Computed values

- bare Co(0001) surface, O atom (in Cl2MoO; bonded to Mo, and to 2 Co of the surface) of the adsorbed product of the step MoO2Cl2 → MoOCl2* + O*, θ = 1.19 nm⁻²: PBEsol ΔSCF on r2SCAN+rVV10 geometries (remark: not checked against measurements; the product may have lower forms) BE(O 1s) + Φ(adsorbate-free surface) − BE(O 1s, O bonded to Mo in MoO2Cl2 gas) -2.47 eV
- the gas-phase dissociative electron attachment e⁻ + Zr(OEt) → Zr⁻ + OEt: CCSD(T)//ωB97X-D3(BJ) (remark: not checked against measurements; an atom's spin-orbit lowering may be too small; a structure keeps a stray imaginary mode) thermodynamic energy threshold E_thr at 0 K 4.64 eV
- m-HfO2, Zr-for-Hf substitution, q = -1, S = 1/2, approximately C1 symmetry: PBEsol on HSE06 geometries net unpaired spin on all hafnium atoms combined 0.34 electrons, net unpaired spin on all oxygen atoms combined 0.34 electrons, net unpaired spin on all zirconium atoms combined 0.32 electrons
- amorphous multicomponent oxide with In, Ga and Zn cations in a mole ratio of 3:1:2, Zn atom (bonded to 4 O at 1.96 to 2.02 Å), defect-free, melt-quenched sample 1: LAK on r2SCAN geometries (remark: such values missed their lab check; a learned potential made the glass) ⁶⁷Zn quadrupole coupling C_Q (eQV_zz/h) -7.9 MHz